First-principles data

According to HSE12s, a NiAs-type NiPo(10-10) slab (slab thickness = 3.6 Å) (remark: doubtful: it includes the strain energy of another functional's geometry) has a surface energy of 0.28 J/m².
According to MS-B86bl, the (11-20) surface of KAsSeO6 [P312] (7.3 Å film) (remark: doubtful: it includes the strain energy of another functional's geometry) has a surface energy of 0.33 J/m².
At the PET-OMat-S (machine-learned potential) level, the (100) surface of CaRuCoSi2 [I-4m2] (12.0 Å film) shows a surface energy of 1.83 J/m².
At the PET-OMat-S (machine-learned potential) level, the (110) surface of Cs3Au2Br [P4/mmm] (11.9 Å film) shows a surface energy of 0.12 J/m².
At the vdW-DF-cx level, a tetragonal PdRhSc2(1 1 0) slab [P4/mmm, #123] (slab thickness = 6.8 Å) (remark: doubtful: it includes the strain energy of another functional's geometry) shows a surface energy of 1.75 J/m².
According to PET-OMAD-S (machine-learned potential), an orthorhombic CuGaSe3Zr(0 1 0) slab [Cmcm, #63] (slab thickness = 13.4 Å) has a surface energy of 0.14 J/m².
At the MS0 level, a hcp Sn(0001) slab [P63/mmc, #194] (slab thickness = 10.7 Å) shows a surface energy of 0.43 J/m². In experiments on Sn (I41/amd), the mean surface energy is 0.673 J/m² (at melting point, in vacuum, zero creep).
At the HSE06 level, the (001) surface of Y5GeTe4 [I4/m] (9.0 Å film) (remark: doubtful: it includes the strain energy of another functional's geometry) shows a surface energy of 0.47 J/m².
According to TM, an Au(11-20) slab (slab thickness = 10.3 Å) (remark: doubtful: it includes the strain energy of another functional's geometry) has a surface energy of 1.47 J/m². Experimentally, Au (Fm-3m) has a mean surface energy of 1.41 J/m² (near melting point).
According to PET-MAD-S 1.6 (machine-learned potential), a rhombohedral AsIn5P4(11-20) slab [R-3m, #166] (slab thickness = 5.8 Å) has a surface energy of 0.78 J/m².
According to HSE12s, an orthorhombic In2Pd2RhSnY3(0 1 0) slab [Amm2, #38] (slab thickness = 13.2 Å) (remark: doubtful: it includes the strain energy of another functional's geometry) has a surface energy of 1.37 J/m².
According to PBEsol, the (11-20) surface of Ti4InSbN2 [P-6m2] (6.3 Å film) has a surface energy of 1.71 J/m².
At the r2SCAN level, the (100) surface of TiTa [P4/nmm] (11.4 Å film) shows a surface energy of 2.12 J/m².
According to LDA, the (0001) surface of MgNi3 [P63/mmc] (4.1 Å film) has a surface energy of 1.84 J/m².
According to r2SCAN+rVV10, a tetragonal AsSb4Y5(1 1 0) slab [I4/mmm, #139] (slab thickness = 12.1 Å) has a surface energy of 0.74 J/m².
At the r2SCAN level, a tetragonal PtTa(1 1 0) slab [P4/mmm, #123] (slab thickness = 5.9 Å) shows a surface energy of 2.67 J/m².
According to PBEsol, a tetragonal AlRh3(1 0 0) slab [I4/mmm, #139] (slab thickness = 7.6 Å) has a surface energy of 2.56 J/m².
At the SCAN+rVV10 level, an orthorhombic CdMgSe3Zn(0 1 0) slab [Imm2, #44] (slab thickness = 8.3 Å) (remark: doubtful: it includes the strain energy of another functional's geometry) shows a surface energy of 0.51 J/m².
According to r2SCAN, the (0001) surface of Sr3As2 [P-3m1] (6.7 Å film) has a surface energy of 0.44 J/m².
At the HSE06 level, a monoclinic GeK2MgS4(1 0 0) slab [C2, #5] (slab thickness = 7.1 Å) shows a surface energy of 0.13 J/m².
At the HSE06 level, a tetragonal CaRuY2(1 1 0) slab [P4/mmm, #123] (slab thickness = 12.0 Å) (remark: doubtful: it includes the strain energy of another functional's geometry) shows a surface energy of 1.01 J/m².
At the LDA level, a tetragonal SeZr3(1 0 0) slab [I-4, #82] (slab thickness = 11.0 Å) (remark: doubtful: it includes the strain energy of another functional's geometry) shows a surface energy of 1.84 J/m².
At the optB86b-vdW level, the (100) surface of YHfSb [P4/nmm] (8.5 Å film) (remark: doubtful: it includes the strain energy of another functional's geometry) shows a surface energy of 1.59 J/m².
According to HSE06, an orthorhombic CaRhSn2(0 0 1) slab [Cmcm, #63] (slab thickness = 3.7 Å) (remark: doubtful: it includes the strain energy of another functional's geometry) has a surface energy of 1.14 J/m².